r2SCAN+SOC run on vanadium tantalum niobium carbide VTa4NbC6 [P-3m1, No. 164], neutral vanadium vacancy (Vac(V)), 48-atom cell, from the pure elements (remark: doubtful) finished: ΔEf = 4.4 eV
r2SCAN+D3(BJ)-ATM run on YHOSe [P21/m], (100) surface, 15.4 Å film finished: calculated band gap Eg = 2.6 eV
DFT-PBEsol run on Ta2MoPd [P4/mmm], (110) surface, 9.1 Å film finished: surface formation energy = 2.4 J m-2
HISS run on intermetallic VPdAu [C2/c, No. 15] finished: density of electronic states g(E) within roughly 0.4 eV on either side of the Fermi level = 0.467 states/eV per atom